Simulation summary

| formula | case | functional | remark | result |
|---|---|---|---|---|
| Al-doped Σ5 (310)[001] symmetric tilt grain boundary in bcc W | substituting for W, 3.15 solute atoms per nm² | LAK + Landauer transport | the same calculation in r2SCAN missed its lab check on pure metals' clean boundaries; may not be converged | specific resistance added to the clean boundary's 0.49 fΩ m²; specific resistance 1.78 fΩ m²; mean electron reflection probability 57.6 %; Landauer conductance per area 0.3247 ×10¹⁵ S/m² |
| a-InGaZnO (In:Ga:Zn = 2:3:1) | Ga atom (bonded to 5 O and 1 H; to 5 O without the defect; 1.80 Å from the defect) at an O vacancy with one H 4.2 Å away (charge -1; as H on metal; the missing O was bonded to 2 In and 2 Ga; the metals nearest to the vacant site are In at 1.6 Å, Zn at 1.8 Å, Ga at 1.9 Å, Ga at 3.1 Å and Ga at 3.6 Å) | HSE06 on r2SCAN geometries | such values missed their lab check; a learned potential made the glass; it may ionize in a larger cell; metals trap two of the electrons, and in HSE06 such forms are almost never as stable as charge +1 | quadrupole coupling C_Q of ⁷¹Ga 16.6 MHz |
| amorphous ternary oxide containing indium and gallium in a mole ratio of 1 to 2 | In atom (bonded to 7 O; 3.56 Å from the defect) at an O vacancy (charge +2; the missing O was bonded to 2 Ga; nearest metals Ga at 2.2 Å, Ga at 2.7 Å, Ga at 2.9 Å, In at 3.4 Å and In at 3.5 Å) | r²SCAN | not checked against measurements; a learned potential made the glass; without the cell's charged background, about 0.2 eV higher per unit of positive charge; with the core hole its sign may differ | initial-state In 1s binding-energy shift (relative to its element's mean in the defect-free film) 0.07 eV; initial-state In 1s binding-energy shift (relative to the same atom without the defect) 0.18 eV |
| In diffusion in bulk bcc Mo | - | RPBE | the same calculation in r2SCAN missed its lab check | energy of the substitutional In above the most stable state of In there 0.00 eV; energy of the pair of substitutional In and a vacancy on Mo sites above the most stable state of In there 2.20 eV |
| polar orthorhombic (Pca21) Hf0.5Zr0.5O2 with Be on 3.12% of the cation sites and compensating vacancies on 1.56% of the O sites | (111) film at -2% biaxial strain, one quasi-random Zr16Hf15BeO63 cell, uniform polarization reversal with the polar and spacer layers swapping roles | r²SCAN | the same calculation in r2SCAN+rVV10 missed its lab check; real films switch at far lower fields | intrinsic coercive field from the path's steepest slope (forward) 8.9 MV/cm; intrinsic coercive field from the path's steepest slope (backward) 5.6 MV/cm |
| clean h-La2O3(0001) surface | band of the Mo-Cl stretch of Cl bonded to Mo (mixed with the La-O stretch of O bonded to La and Mo; one mode per cell) at the reacting site after the step MoO2Cl2 → MoO2Cl* + Cl*, 1.2 nm² cell | rev-vdW-DF2 | such values missed their lab check in r2SCAN+rVV10; the product may have lower forms | harmonic wavenumber 381 cm-1 |
| rhombohedral TiBaO3 | Na_Ti | DD-RSH-CAM | - | distance from the Na atom to its nearest neighbour, O (charge +1) 2.07 Å; displacement of the Na atom from the lattice site (charge +1) 0.22 Å; distance from the Na atom to its nearest neighbour, O (charge -1) 2.22 Å; displacement of the Na atom from the lattice site (charge -1) 0.21 Å; distance from the Na atom to its nearest neighbour, O (charge -3) 2.24 Å; displacement of the Na atom from the lattice site (charge -3) 0.19 Å |
| polar orthorhombic (Pca21) Hf0.25Zr0.75O2 with Ga on 6.25% of the cation sites and compensating vacancies on 1.56% of the O sites | stress-free, one quasi-random Zr23Hf7Ga2O63 cell, uniform polarization reversal through the tetragonal structure | HSE06 on r2SCAN+rVV10 geometries | not checked against measurements; the reversed state isn't stable | barrier to reach the tetragonal phase 16.4 meV per formula unit |
| amorphous InGaZnO4 of low density (4.75 g/cm³) | O atom (neighbours Ga at 1.77 Å (which has 4 O), Zn at 1.94 Å (4 O), Zn at 1.96 Å (3 O)), defect-free, quenched sample 7, 1 eV broadening, energy scale calibrated to ZnO's measured peak | r2SCAN with half a core hole | such values missed their lab check; a learned potential made the glass | onset of the O K-edge absorption (where the cross-section reaches 0.25 Mb) 532.13 eV; centroid of the O K-edge absorption (over 528 to 548 eV) 538.94 eV; peak energy of the O K-edge absorption (1st of 3 peaks) 534.3 eV; peak energy of the O K-edge absorption (2nd of 3 peaks) 537.1 eV; peak energy of the O K-edge absorption (3rd of 3 peaks) 538.8 eV |
| short-circuited TiN(111)/Hf0.5Zr0.5O2(001)/TiN(111) capacitor with a polar Pca2_1 film and Ti-terminated electrodes | 8 cation planes thick, ordered alloy, rock-salt TiN strained to fit the film, abrupt single-domain model, polarization counted from cubic fluorite, with Y in place of all the outermost cations and 1/2 O removed for each outermost cation at its top interface, at the bottom electrode | PBEsol with a finer k-mesh on r2SCAN+rVV10 geometries | the same calculation in r2SCAN+rVV10 missed its lab check; includes any change in the interface's bonding | change in the electron barrier on polarization switching (pointing away from the electrode minus toward it) 0.39 eV |
| Ru/o-ZrO2/Ru stack in short circuit ((111)-oriented Pca2_1 film, (0001)-oriented metal) | 6 cation planes thick, hcp Ru strained to fit the film, abrupt single-domain model, polarization counted from cubic fluorite, polarized from bottom to top, with one O vacancy just under cation plane 3 from the bottom (by its place in the cubic fluorite), on a site that is threefold in the bulk, one per 46 Å², neutral cell | r2SCAN+rVV10 | not checked against measurements | number of electrons that the defect gives the bottom electrode's own atoms (Bader) 0.43; number of electrons that the defect gives the top electrode's own atoms (Bader) 0.21 |
| HF2⁻ attack on a Sn(OH)F2-OSn(OH)3 cluster representing SnO2 with Sn–O bond rupture in aqueous medium | 3 further explicit waters, etchant at 1 mol/L, a path on which the metal first binds the new group | PBE0-D3(BJ)/SMD//B3LYP-D4 | this method missed its lab check; the change with temperature is unreliable; the metal has fewer neighbors than in many solids, so may react far more easily than its film; the metal may hold too few waters; ωB97M-V's barriers on metals are below measured ones; forms with a further bridge, which can be much lower, were left out | log10 of the Eyring rate per bond in s⁻¹ (80 °C, 1 mol/L of etchant) 0.1 |